First-principles data

HSE06 on r²SCAN geometries run on amorphous InGaZnO4, Zn atom (bonded to 4 O at 1.86 to 2.00 Å), defect-free, quenched sample 2 (remark: such values missed their lab check; a learned potential made the glass) finished: ⁶⁷Zn NMR quadrupolar coupling parameter C_Q = -23.3 MHz
r²SCAN run on a-InGaZnO (In:Ga:Zn = 2:1:2), Zn atom (bonded to 4 O; to 5 O without the defect; 3.54 Å from the defect) at an O vacancy holding one H (charge -1; as H on metal; the missing O was bonded to 2 In, 1 Ga and 1 Zn; nearest metals Zn at 1.9 Å, In at 2.0 Å, In at 2.5 Å, Ga at 2.6 Å and Zn at 3.2 Å) (remark: such values missed their lab check; a learned potential made the glass; metals trap two of the electrons, and in HSE06 such forms are almost never as stable as charge +1) finished: ⁶⁷Zn NMR quadrupolar coupling parameter C_Q = 26.3 MHz, asymmetry ηQ of the quadrupole coupling tensor = 0.13
r²SCAN run on a-InGaZnO (In:Ga:Zn = 1:1:2), Zn atom (bonded to 4 O at 1.91 to 2.04 Å), defect-free, quenched sample 5 (remark: such values missed their lab check; a learned potential made the glass) finished: ⁶⁷Zn NMR quadrupolar coupling parameter C_Q = -13.0 MHz, asymmetry ηQ of the quadrupole coupling tensor = 0.25
r²SCAN with semicore states run on a-InZnO (In:Zn = 5:1), Zn atom (bonded to 5 O at 1.98 to 2.24 Å), defect-free, quenched sample 1 (remark: such values missed their lab check; a learned potential made the glass) finished: ⁶⁷Zn NMR quadrupolar coupling parameter C_Q = -18.4 MHz
r²SCAN run on a-InGaZnO (In:Ga:Zn = 5:1:6), Zn atom (bonded to 4 O; 3.79 Å from the defect) at interstitial H (charge -1; as a hydroxyl; nearest metals In at 2.6 Å, In at 2.7 Å, In at 2.7 Å, Zn at 2.8 Å and Ga at 2.9 Å) (remark: such values missed their lab check; a learned potential made the glass; metals trap two of the electrons, and in HSE06 such forms are almost never as stable as charge +1; includes a lasting rearrangement of the glass; the sign means little, as η is near 1) finished: ⁶⁷Zn NMR quadrupolar coupling parameter C_Q = -14.6 MHz, asymmetry ηQ of the quadrupole coupling tensor = 0.99
LAK on r²SCAN geometries run on a-InZnO (In:Zn = 1:3), Zn atom (bonded to 4 O at 1.86 to 2.08 Å), defect-free, quenched sample 4 (remark: such values missed their lab check; a learned potential made the glass) finished: ⁶⁷Zn NMR quadrupolar coupling parameter C_Q = -28.2 MHz
HSE06 on r²SCAN geometries run on a-InGaZnO (In:Ga:Zn = 1:3:6), Zn atom (bonded to 4 O; to 5 O without the defect; 2.01 Å from the defect) at an O vacancy (charge 0; the missing O was bonded to 1 Ga and 3 Zn; nearest metals Zn at 1.5 Å, Ga at 1.5 Å, Zn at 2.0 Å, Zn at 2.3 Å and Zn at 3.4 Å) (remark: such values missed their lab check; a learned potential made the glass) finished: ⁶⁷Zn NMR quadrupolar coupling parameter C_Q = 31.8 MHz
LAK on r²SCAN geometries run on a-InGaZnO (In:Ga:Zn = 4:2:3), Zn atom (bonded to 4 O; 3.47 Å from the defect) at an O vacancy holding one H (charge -1; as H on metal; the missing O was bonded to 1 In, 1 Ga and 2 Zn; nearest metals Ga at 1.7 Å, Zn at 2.1 Å, In at 2.5 Å, Zn at 2.9 Å and Zn at 3.5 Å) (remark: such values missed their lab check; a learned potential made the glass; it may ionize in a larger cell; metals trap two of the electrons, and in HSE06 such forms are almost never as stable as charge +1; the sign means little, as η is near 1) finished: ⁶⁷Zn NMR quadrupolar coupling parameter C_Q = 5.2 MHz
LAK on r²SCAN geometries run on amorphous In-Zn oxide (In:Zn = 1:5), Zn atom (bonded to 4 O; 3.79 Å from the defect) at interstitial H (charge -1; as a hydroxyl; nearest metals Zn at 2.3 Å, Zn at 2.3 Å, In at 2.5 Å, Zn at 2.6 Å and Zn at 2.6 Å) (remark: such values missed their lab check; a learned potential made the glass; it may ionize in a larger cell; metals trap two of the electrons, and in HSE06 such forms are almost never as stable as charge +1; includes a lasting rearrangement of the glass) finished: ⁶⁷Zn NMR quadrupolar coupling parameter C_Q = 14.1 MHz
r²SCAN with semicore states run on a-InGaZnO (In:Ga:Zn = 4:1:1), Zn atom (bonded to 4 O at 1.96 to 2.10 Å), defect-free, quenched sample 2 (remark: such values missed their lab check; a learned potential made the glass) finished: ⁶⁷Zn NMR quadrupolar coupling parameter C_Q = 49.4 MHz
r²SCAN run on a-InGaZnO (In:Ga:Zn = 1:1:4), Zn atom (bonded to 5 O; to 4 O without the defect; 2.50 Å from the defect) at an O vacancy holding two H (charge +2; as one H on metal and a hydroxyl; the missing O was bonded to 4 Zn; nearest metals Zn at 2.0 Å, Zn at 2.3 Å, Zn at 2.3 Å, Zn at 2.3 Å and Zn at 3.5 Å) (remark: such values missed their lab check; a learned potential made the glass) finished: ⁶⁷Zn NMR quadrupolar coupling parameter C_Q = -13.3 MHz, asymmetry ηQ of the quadrupole coupling tensor = 0.55
r²SCAN run on amorphous Ga-Zn oxide (Ga:Zn = 1:1), Zn atom (bonded to 4 O; 3.55 Å from the defect) at an O vacancy (charge +2; the missing O was bonded to 1 Ga and 3 Zn; nearest metals Ga at 2.1 Å, Zn at 2.2 Å, Zn at 2.2 Å, Zn at 2.2 Å and Ga at 3.0 Å) (remark: such values missed their lab check; a learned potential made the glass; includes a lasting rearrangement of the glass) finished: ⁶⁷Zn NMR quadrupolar coupling parameter C_Q = 27.4 MHz, asymmetry ηQ of the quadrupole coupling tensor = 0.61
LAK on r²SCAN geometries run on amorphous In-Zn oxide (In:Zn = 1:1), Zn atom (neighbours O at 2.01, 2.01, 2.03 and 2.05 Å; H at 1.78 Å; nearest metal Zn at 2.72 Å; 1.78 Å from the defect) at interstitial H (charge -1; as H on metal; nearest metals Zn at 1.8 Å, In at 1.9 Å, Zn at 2.0 Å, Zn at 3.0 Å and In at 3.1 Å) (remark: such values missed their lab check; a learned potential made the glass; it may ionize in a larger cell; usually not the lowest form at this charge) finished: ⁶⁷Zn NMR quadrupolar coupling parameter C_Q = 16.4 MHz, asymmetry ηQ of the quadrupole coupling tensor = 0.23
r²SCAN with semicore states run on a-InGaZnO (In:Ga:Zn = 1:3:2), Zn atom (bonded to 4 O at 1.95 to 1.99 Å), defect-free, quenched sample 2 (remark: such values missed their lab check; a learned potential made the glass; the sign means little, as η is near 1) finished: ⁶⁷Zn NMR quadrupolar coupling parameter C_Q = 11.4 MHz
HSE06 on r²SCAN geometries run on a-InGaZnO (In:Ga:Zn = 2:2:1), Zn atom (bonded to 4 O; 3.82 Å from the defect) at interstitial H (charge -1; as a hydroxyl; nearest metals Zn at 2.2 Å, In at 2.5 Å, In at 2.6 Å, Ga at 2.7 Å and Zn at 2.7 Å) (remark: such values missed their lab check; a learned potential made the glass; metals trap two of the electrons, and in HSE06 such forms are almost never as stable as charge +1; includes a lasting rearrangement of the glass) finished: ⁶⁷Zn NMR quadrupolar coupling parameter C_Q = -21.6 MHz